Within PBEsol ΔSCF on r²SCAN geometries, a Cl atom occupying an O lattice site (ClO) in monoclinic ZrO2 (charge +3, on the O site with 3 Zr at 2.05 to 2.16 Å, atom: Zr with 6 O at 2.00 to 2.30 Å and 1 Cl at 2.50 Å, 2.4 Å from the defect) (remark: such values missed their lab check, which had only other elements; metastable, as the same atoms form a lower defect) is found to have a core-level Zr 3d binding-energy shift (relative to the perfect crystal) of 0.68 eV.

the reaction Rh(CH2CHCHCH2)(Cp)* → Rh(CH2CHCHCH)(Cp)* + H* on Rh(111) precovered with 10.2 O per nm² (in-plane cell area 1.57 nm²) was studied in harmonic transition-state theory on optB88-vdW//rev-vdW-DF2 (remark: the same calculation in rev-vdW-DF2 missed its lab check on clean surfaces' barriers; any barrier to entering the layer is left out; may be too fast, as any rise to the separated fragments isn't counted), where its log10 of the reaction probability per collision from the gas (300 °C, if the layer doesn't block it) equals -1.7.

A S atom occupying an O lattice site (SO) in ordered Hf0.5Zr0.5O2 [Pc] (polar orthorhombic phase, Hf and Zr in alternate (001) planes, charge -1, spin 1/2, on the O site with 1 Hf and 2 Zr at a mean 2.11 Å, about C1 symmetry, nucleus: O with 2 Zr at 2.13 to 2.14 Å and 2 Hf at 2.15 to 2.20 Å, 2.13 Å from the atom with the most spin) was studied in r²SCAN on HSE06 geometries, where its quadrupole coupling eQVzz/h of ¹⁷O equals -1.13 MHz and its net spin on the atom (in its Voronoi cell) equals 0.067 electrons.

A pair made of a Mg atom occupying a Si lattice site and a Hf atom occupying a Si lattice site (MgSi–HfSi) in beta-Si3N4 (net spin moment: 0 μB for charge 0, 1 μB for charge -1) was studied in DD-r²SCAN + one-dimensional multiphonon theory with HSE06 coupling (remark: one vibration describes it poorly; other routes probably dominate; such values missed their lab check badly, and real capture can be far faster), where its direct multiphonon capture cross-section at 300 K (hole capture at charge -1) equals 1.1e-15 cm².

An ordered monolayer of the alcohol C4H10O (R-OH → RO* + H*, R = butyl, H* on a surface anion) on uncoated rutile-phase TiO2(110) (Γ = 5.23 molecules nm⁻², 2/cell) was studied in BEEF-vdW on rev-vdW-DF2 geometries (remark: not checked against measurements; sensitive to the slab's thickness; not every molecule is bonded to the surface; protons moved, so the layer isn't quite the equation's product), where its reaction energy per molecule (from the uncoated surface and the gas, negative if favourable) equals -0.89 eV.

Within rev-vdW-DF2, an ordered monolayer of the carboxylic acid C12H22O2 (R-COOH → RCOO* + H*, R = undec-10-enyl, H* on a surface anion) on clean (10-10) facet of AlN (Γ = 2.59 molecules nm⁻², 2/cell) (remark: this kind of calculation missed its lab check; such changes were mostly too negative) is found to have a change in work function on coating (the step in the vacuum level, with no band bending) of -1.19 eV.

Within HSE06 ΔSCF on r²SCAN+rVV10 geometries, a surface Ga atom (bonded to 4 O; 0.7 Å below the adsorbate-free surface's top heavy atom) beside reacted H2S (split into SH (on Ga) and H (on O)) on adsorbate-free β-Ga2O3(010) (coverage 0.73 × 10¹⁴ cm⁻²) (remark: its lab check passed, but had no case like this; the surface is metastable, as it has a lower form; its calibration, in a metal, may not carry over; other products may be lower) is found to have a core-level Ga 2p3/2 binding energy (from the vacuum level of the adsorbate-free surface, calibrated to one measured line) of 1124.22 eV.

interstitial Re in amorphous W64B20N16 (atom relaxed after insertion at the largest voids, unweighted mean over sites) was studied in RPBE on r²SCAN geometries (remark: the same calculation in r2SCAN missed its lab check; a learned potential made the glass; other atoms move most in some hops; single hops understate the barrier to diffusion), where its barrier of the easiest single hop equals 2.05 eV and its solution energy at the easiest hop's saddle (against bulk Re) equals 2.86 eV.

Within r²SCAN, the polar Pca2₁ phase of Hf0.25Zr0.75O2 with 6.25 cat.% Si (fully relaxed Zr23Hf7Si2O64 supercell, one special quasi-random structure) (remark: a more distorted form of the stress-free polar phase is lower) is found to have a mean static permittivity (at fixed strain) of 28.7, a static permittivity along the long axis a (at fixed strain) of 20.4, a static permittivity along b (at fixed strain) of 31.4 and a static permittivity along the polar axis c (at fixed strain) of 34.2.

The reaction Nb-O + H2S → Nb-SH + H-O of one molecule with one Nb-O bond in amorphous Nb2O5 (at one 1.83 Å bond picked for a low product, with the attacked Nb bonded to 5 O, and the leaving O to 2 Nb at an angle of 109° to the bond) was studied in transition-state theory on r²SCAN+rVV10 (remark: not checked against measurements; a learned potential made the glass; may be several orders of magnitude too high; the search is unsure in glasses with a metal; the attacked bond doesn't fully break; no tunnelling or back reaction), where its log10 of the rate constant in s⁻¹ (once the molecule is beside the bond, 25 °C) equals 6.5 and its log10 of the rate per bond in s⁻¹ (in equilibrium with the gas at 1 bar, 25 °C) equals 0.8.

A Ge atom occupying a Ti lattice site (GeTi) in Ti2AlN [P63/mmc] was studied in RPBE on r²SCAN geometries (remark: not checked against measurements), where its solution energy (against bulk Ge and bulk Ti) equals 3.44 eV.

B diffusion along the coincidence interface of Rh(111) with bcc Ta(110) (matched at 6:5 surface cells, rotated by 19.5°, Ta strained by -0.4% and -2.4%) was studied in RPBE (remark: the same calculation in r2SCAN missed its lab check; an idealized interface), where its energy of the substitutional B above the most stable state of B there equals 0.94 eV and its energy of the interstitial B above the most stable state of B there equals 0.00 eV.

Within RPBE//rev-vdW-DF2, (CH3)2NNH2 on NH-precovered Ir(111) (7.8 NH/nm²) (in-plane cell area 1.03 nm²) (remark: the same calculation in rev-vdW-DF2 missed its lab check on clean surfaces; the layer has a lower arrangement that the search missed) is found to have an adsorption energy (negative if bound) of -0.08 eV.

*CH2CHCH + *O → *CHCHCH + *OH on Pt(111) was studied in optB88-vdW//rev-vdW-DF2 (remark: the same calculation in rev-vdW-DF2 missed its lab check), where its activation barrier from the separately adsorbed reactants equals 1.26 eV.

Within HSE06//r²SCAN+rVV10, the reaction O(surface) + Br2(g) → 2 Br(surface) + 1/2 O2(g) on pristine rutile SnO2(110) after substitution of 2 Br for each of 1.6 O/nm² (surface area of 1.29 nm² per cell) (remark: not checked against measurements; sensitive to the slab's thickness) is found to have a mean reaction energy (from zero up to this coverage) of -0.67 eV.

Within ωB97M-V//ωB97X-D3(BJ), gaseous Fe(CO)4(PMe3) (name: tetracarbonyl(trimethylphosphine)iron) is found to have a Fe 3d share of the extra electron's orbital in the fragmented anion of 50 %, a C 2p share of the extra electron's orbital in the fragmented anion of 26 %, a O 2p share of the extra electron's orbital in the fragmented anion of 16 %, a share of the extra electron's orbital in the fragmented anion that lies outside the free atoms' occupied shells of 4 % and a root-mean-square radius of the extra electron's orbital in the fragmented anion of 1.7 Å.